Computed values

| Crystal | Theory | Remark | Electron barrier [eV] | Hole barrier [eV] |
|---|---|---|---|---|
| CuAl₂/c-BN(001) interface | r²SCAN with HSE06 band edges | this method failed its lab check | 2.72 | 3.06 |
| Sn/4H-SiC(0001) interface | r²SCAN with HSE06 band edges | this method failed its lab check | 1.18 | 1.96 |
| Pnnm CuSe2(010) on Fm-3m Mg2Ge(110) | r²SCAN+rVV10 with HSE06 band edges | this method failed a lab check: a barrier's change between two metals on one substrate | 0.51 | -0.09 |
| cubic HoTl(111)/trigonal Mg₄Ta₂O₉(0001) | r²SCAN+rVV10 with HSE06 band edges | this method failed a lab check: a barrier's change between two metals on one substrate; 4f levels left out | 0.58 | 5.30 |